DFT results

Calculations on the reaction aniline → NHPh* + H* (by N-H scission, opening one of the surface's Si-O bonds) on α-cristobalite SiO₂(101) slab terminated with OCH₃ at 4.9 groups/nm² (lateral cell area: 1.63 nm²) with rev-vdW-DF2//r2SCAN+rVV10 (remark: r2SCAN+rVV10 missed its lab check on barriers) yield an activation barrier from the adsorbed state of 2.12 eV and an apparent activation energy relative to the separated reactants of 1.55 eV.
With HSE06-D3(BJ)//r2SCAN+rVV10, we obtain for the etch step (*Si)(*SiH)2Si(OH) + H2O(g) → (*Si)(*SiH)Si(OH)2 + *SiH2 (H2O breaking the Si-Si chain bond) on Si(110), with one H on each top Si atom (1.25 nm² cell) (remark: r2SCAN+rVV10 missed its lab check on barriers) an activation energy from the adsorbed state of 2.33 eV, an ETS (relative to separated reactants) of 1.98 eV and an Ea,rev of 1.62 eV.